DFT results

| Crystal | Symmetry | Case | Theory | Remark | Result | observed |
|---|---|---|---|---|---|---|
| BaSrC2O6 | P21/m | - | MACE-MPA-0+D3(BJ) (machine-learned potential) | - | formation energy per atom -2.49 eV/atom | - |
| CuSn₂Sb | R3m, No. 160 | - | BEEF-vdW | - | DOS near EF (about ±0.2 eV) 0.490 states/eV per atom | - |
| AuLaO₂ | R3̄m, No. 166 | - | optB88-vdW | - | formation energy per atom -2.40 eV/atom | - |
| CdHfO₃ | R3̄, No. 148 | - | DFT-PBEsol | - | V/N 13.0 Å³ per atom | - |
| Sn₃Pb₃C₄Ge₂ | Cm, No. 8 | - | PET-MAD-S 1.6 (machine-learned potential) | - | incompressibility 78 GPa | - |
| ScPt₂Zn₃ | P6/mmm, No. 191 | +1% biaxial strain in the (0001) plane, other dimensions held | PET-MAD-S 1.6 (machine-learned potential) | - | E_strained − E_unstrained 2.652 meV per atom; average in-plane stress (tensile positive) 2.577 GPa | - |
| BeSe | P4/nmm, No. 129 | +0.5% uniaxial strain along [100] | HSE06+D3 | - | theoretical lowest direct bandgap 3.569 eV; E_strained − E_unstrained 0.162 meV per atom; tension-positive uniaxial stress 0.641 GPa | unstrained BeSe (zincblende, F-43m): smallest direct gap 5.5 eV (direct gap at zone centre) |
| MgNiGa | I4mm, No. 107 | - | DFT-r2SCAN | - | formation energy per atom -0.27 eV/atom | - |
| HfScAu8Zn2 | P-1 | - | DFT-PBEsol | - | DOS near EF (about ±0.4 eV) 0.337 states/eV per atom | - |
| Ti3TaIn2 | P-3m1 | - | PET-MAD-S 1.6 (machine-learned potential) | - | V/N 18.2 Å³ per atom | - |
| ThCr2Si2-type SrCo₂Si₂ | - | +0.5% biaxial strain in the (001) plane | DFT-HSE06 | - | V/N 16.3 Å³ per atom | - |
| Ti₃Pt₂PdCu₂Al | Amm2, No. 38 | - | DFT-r2SCAN | - | formation energy per atom -0.66 eV/atom | - |
| LuZr₂N₃ | I4/mmm, No. 139 | - | DFT-HSE06 | doubtful: it includes the strain energy of another functional's geometry | formation energy per atom -1.86 eV/atom | - |
| Li2Zn2AsP | Cm | - | SevenNet-l3i5 (machine-learned potential) | - | V/N 16.2 Å³ per atom | - |
| CaGaPO | P3m1, No. 156 | - | DFT-PBEsol | - | formation energy per atom -1.67 eV/atom | - |
| Ti4Fe | I4/m | +0.8% biaxial strain in the (001) plane | EAM (force field) | - | V/N 16.2 Å³ per atom | - |